crystal	functional	work of interfacial separation [J/m2]	closest atomic contact across the interface [Å]	interfacial dipole shift [eV]
BaF<sub>2</sub> (111) [Fm-3m]/ThO<sub>2</sub> (111) [Fm-3m] interface	r2SCAN+rVV10	0.593	2.34	-0.783
BeS (110) [F-43m]/ZnGa<sub>2</sub>O<sub>4</sub> (110) [Fd-3m] interface	r2SCAN+rVV10	1.44	1.53	0.179